Simulation summary

According to r2SCAN+U, Cu3 O4 Sn1 (C2/m) has a heat of formation of -1.13 eV atom⁻¹. According to r2SCAN+rVV10, Cu1 Ga1 Ge2 P4 (I-4) has a heat of formation of -0.24 eV atom⁻¹. At the r2SCAN meta-GGA level, Cd2SnP2Se (I-4m2) shows a heat of formation of -0.35 eV atom⁻¹. At the HSE06 hybrid DFT level, Li1 O8 Sc1 Sn3 (P63mc) shows a heat of formation of -2.09 eV atom⁻¹. According to DFT (PBEsol), Ba5 Cs1 Nb2 O18 Ta4 (Pmmm) has a heat of formation of -2.93 eV atom⁻¹. At the r2SCAN meta-GGA level, Mg2C (magnesium methanide) (P42/mnm) shows a heat of formation of 0.17 eV atom⁻¹. Experimentally, MgB12 (phase not stated) has a formation enthalpy of -221.8 kJ/mol (298 K). At the r2SCAN meta-GGA level, MgB12 (magnesium dodecaboride) (Fm-3m) shows a heat of formation of -0.01 eV atom⁻¹. According to r2SCAN+rVV10, Ba7 O6 (R-3) has a heat of formation of -2.57 eV atom⁻¹. At the r2SCAN meta-GGA level, In1 Nb4 Sb1 Ta2 (Pmmm) shows a heat of formation of -0.15 eV atom⁻¹. At the r2SCAN+rVV10 level, rhombohedral perovskite cesium trichlorogermanate shows a heat of formation of -1.60 eV atom⁻¹. At the HSE06 hybrid DFT level, ordered Cs1.5Rb0.5PbSi (P1) shows a heat of formation of -0.16 eV atom⁻¹. According to r2SCAN meta-GGA, Sn3 Ta2 Zr3 (P63/mcm) has a heat of formation of -0.42 eV atom⁻¹. According to r2SCAN meta-GGA, Fe1 La2 O6 Rh1 (P21/c) has a heat of formation of -2.60 eV atom⁻¹. According to rev-vdW-DF2, Cl1 Ge1 I1 (Pnma) has a heat of formation of -0.63 eV atom⁻¹. According to r2SCAN+rVV10, Bi3 Ge2 O18 Pd1 Sb3 (P312) has a heat of formation of -1.52 eV atom⁻¹. At the r2SCAN+U level, Be1 Mn1 O2 (I-42d) shows a heat of formation of -2.45 eV atom⁻¹. According to r2SCAN+rVV10, Bi1 I1 O6 Se1 (P21/c) has a heat of formation of -0.86 eV atom⁻¹. At the r2SCAN meta-GGA level, Ir1 N1 Tc2 (P-6m2) shows a heat of formation of -0.15 eV atom⁻¹. At the r2SCAN meta-GGA level, Ca1 K1 O8 Re1 W1 (P2/c) shows a heat of formation of -2.44 eV atom⁻¹. At the rev-vdW-DF2 level, B4 Li2 Mg1 (R-3m) shows a heat of formation of -0.15 eV atom⁻¹. At the r2SCAN+rVV10 level, Ba2Ge2Te5 (Pna21) shows a heat of formation of -1.03 eV atom⁻¹. At the r2SCAN meta-GGA level, Cu2 S3 Zn1 (Cc) shows a heat of formation of -0.47 eV atom⁻¹. According to r2SCAN meta-GGA, B2 Cs2 O6 Sc1 Tl1 (P21) has a heat of formation of -2.48 eV atom⁻¹. At the r2SCAN meta-GGA level, La3Ir (Pnma) shows a heat of formation of -0.54 eV atom⁻¹. At the rev-vdW-DF2 level, Sn(NH3)ICl (P-1) shows a heat of formation of -0.59 eV atom⁻¹. At the r2SCAN meta-GGA level, Al3 Cu1 Ni1 (Cmcm) shows a heat of formation of -0.44 eV atom⁻¹. At the r2SCAN+U level, Cu2 Mo1 O4 (I41/a) shows a heat of formation of -1.22 eV atom⁻¹. According to DFT (PBEsol), Y2ZnAs4 (P-4m2) has a heat of formation of -0.93 eV atom⁻¹. According to r2SCAN+rVV10, Mg1 Rh1 Te1 (F-43m) has a heat of formation of -0.59 eV atom⁻¹. According to r2SCAN+rVV10, Cd2 Cs2 Mg1 Te4 (Pnma) has a heat of formation of -0.97 eV atom⁻¹. According to HSE06 hybrid DFT, Ru1 S1 Se1 (P213) has a heat of formation of -0.71 eV atom⁻¹. In experiments on SiS2 (Ibam), the formation enthalpy is -250.6 kJ/mol (298 K). According to r2SCAN meta-GGA, SiS2 (silicon(IV) sulfide) (Fdd2) has a heat of formation of -0.75 eV atom⁻¹.